Simulation summary

SevenNet-l3i5 (machine-learned potential) gives ordered MnSi0.5Ge0.5 in P21, monoclinic a bulk modulus K of 154 GPa.
PET-OMat-S (machine-learned potential) predicts that Ru2NbScSi2 in Pmn21, orthorhombic has a bulk modulus K of 186 GPa.
DFT (PBEsol) gives MgZnCd2O4 in Amm2 a bulk modulus K of 108 GPa.
Experimentally, AlSb (F-43m) has a bulk modulus of 58 GPa (zincblende). PET-OMAD-S (machine-learned potential) gives AlSb a bulk modulus K of 47 GPa.
Experiment gives CsI (Pm-3m) a bulk modulus of 12.4 GPa (single crystal, 295 K, from single-crystal elastic constants). PBE+D4 gives rocksalt CsI a bulk modulus K of 10 GPa.
PET-MAD-S 1.6 (machine-learned potential) gives AlInGa6As8 in I-42m a bulk modulus K of 62 GPa.
MACE-MPA-0 (machine-learned potential) predicts that ordered In0.25Ga0.25Al0.5Sb in P222, orthorhombic (remark: doubtful: the cell is unstable against strain in DFT) has a bulk modulus K of 48 GPa.
DFT (PBEsol) predicts that AlRu3Si2 in P-3m1, trigonal has a bulk modulus K of 263 GPa.
PBE+D3(BJ) predicts that ordered Ga0.5Al0.5P in R3m, rhombohedral has a bulk modulus K of 86 GPa.
MACE-MPA-0 (machine-learned potential) predicts that NiCuSe2S2 in P2/m has a bulk modulus K of 74 GPa.
DFT (PBEsol) predicts that InFe3C in Pm-3m, cubic has a bulk modulus K of 230 GPa.
PET-OMat-S (machine-learned potential) gives SrPdPt in Imma a bulk modulus K of 95 GPa.
MACE-MPA-0 (machine-learned potential) gives La4Sn3 in I-43d a bulk modulus K of 37 GPa.
DFT (PBEsol) gives Mg2Ag in P63/mmc, hexagonal a bulk modulus K of 36 GPa.
MACE-MPA-0 (machine-learned potential) gives ordered YTa0.5Nb0.5O4 in P1, triclinic a bulk modulus K of 145 GPa.
SevenNet-l3i5 (machine-learned potential) gives Ni2Pd3VGe3 in Amm2, orthorhombic (remark: doubtful: it relaxed to a cell whose proportions differ from the given one's by over 8%) a bulk modulus K of 167 GPa.
PET-OMat-S (machine-learned potential) predicts that Ag4AlIn3Te8 in C2 has a bulk modulus K of 37 GPa.
PET-OMat-S (machine-learned potential) gives ordered NiPtGe0.5Si1.5 in Pm, monoclinic a bulk modulus K of 157 GPa.
DFT (PBEsol) predicts that Sc2GaAl3N6 in Cm has a bulk modulus K of 174 GPa.
PBE+D3(BJ) predicts that BiSbN2F2 in C2/c has a bulk modulus K of 67 GPa.
WC predicts that Si7C in P-43m, cubic has a bulk modulus K of 107 GPa.
PET-OMat-S+D3(BJ) (machine-learned potential) predicts that BiAu2Ag2K8Sb3 in Cm, monoclinic has a bulk modulus K of 19 GPa.
PET-OMAD-S+D3(BJ) (machine-learned potential) predicts that ordered La2S1.5Se1.5 in Pmc21, orthorhombic has a bulk modulus K of 55 GPa.
PET-OMAD-S (machine-learned potential) predicts that NbBiTe4 in Pmn21, orthorhombic has a bulk modulus K of 30 GPa.
DFT (r2SCAN) gives YSc2N3 in I4/mmm a bulk modulus K of 190 GPa.
SevenNet-0 (machine-learned potential) gives SnAu3Li2 in C2/m, monoclinic a bulk modulus K of 57 GPa.
SevenNet-0 (machine-learned potential) predicts that Ni3Pd2PtIr2Si4 in Pm, monoclinic has a bulk modulus K of 185 GPa.
SevenNet-l3i5 (machine-learned potential) predicts that SnNiAg2 in P4/nmm, tetragonal (remark: doubtful: it relaxed to a cell whose proportions differ from the given one's by over 8%) has a bulk modulus K of 89 GPa.
DFT (PBE) gives W2Mo5 in C2/m a bulk modulus K of 272 GPa.
MACE-MPA-0 (machine-learned potential) gives SbAsTa2O8 in P1, triclinic a bulk modulus K of 77 GPa.
DFT (PBE) predicts that Na2SbNbO6 in Fm-3m, cubic has a bulk modulus K of 172 GPa.
optB88-vdW predicts that ordered BiScS1.5Te1.5 in Cm, monoclinic has a bulk modulus K of 34 GPa.